Computed values

[r2SCAN] hydrogen in cobalt at 550 K: segregation energy at the most favourable site = -0.330 eV, ΔV per solute atom = 2.351 Å³